DFT results

Nb₄SiC₂S (P6̄m2) | r²SCAN | resistivity times mean free path along worst axis 14.0 ×10⁻¹⁶ Ω m²
Ca3LaNi2 (C2/m) | r2SCAN+rVV10 | resistivity times mean free path along worst axis 35.4 ×10⁻¹⁶ Ω m² | spin polarisation of current 5 %
MgRh₂PtB (P4/mmm) | r²SCAN | resistivity times mean free path along worst axis 14.2 ×10⁻¹⁶ Ω m² | spin polarisation of current -19 %
HfZr₂Ni₂Pd₂P₄ (Pm) | r²SCAN | resistivity times mean free path along worst axis 125 ×10⁻¹⁶ Ω m²
Y5Mg4Ru (P4/mmm) | r²SCAN | resistivity times mean free path along worst axis 19.8 ×10⁻¹⁶ Ω m² | spin polarisation of current -7 %
Zr₅Zn (Cmmm) | r²SCAN | resistivity times mean free path along worst axis 19.1 ×10⁻¹⁶ Ω m²
Ca₃La (P4/nmm) | r²SCAN | resistivity times mean free path along worst axis 34.0 ×10⁻¹⁶ Ω m²
La₃SnO (C2/m) | r2SCAN+rVV10 | resistivity times mean free path along worst axis 80.3 ×10⁻¹⁶ Ω m²
CaPtZn (P-62m) | r²SCAN | resistivity times mean free path along worst axis 19.4 ×10⁻¹⁶ Ω m²
Y₆Cu₂C (P2₁/c) | r²SCAN | resistivity times mean free path along worst axis 46.1 ×10⁻¹⁶ Ω m² | spin polarisation of current -13 %
Mg₃RhIn₃ (P6₃/mmc) | r²SCAN | resistivity times mean free path along worst axis 17.0 ×10⁻¹⁶ Ω m²
Zr₂InB₂ (Cmmm) | r²SCAN | resistivity times mean free path along worst axis 20.2 ×10⁻¹⁶ Ω m²
Fe2NiIr6 (P42/mnm) | r²SCAN | resistivity times mean free path along worst axis 13.8 ×10⁻¹⁶ Ω m²
TiNbPd₂ (Pmmm) | r²SCAN | resistivity times mean free path along worst axis 17.7 ×10⁻¹⁶ Ω m²
Pd₈ZnIn₂ (C2/m) | r²SCAN | resistivity times mean free path along worst axis 16.6 ×10⁻¹⁶ Ω m²
La₈Ir₄Au (R3̄m) | r²SCAN | resistivity times mean free path along worst axis 31.7 ×10⁻¹⁶ Ω m²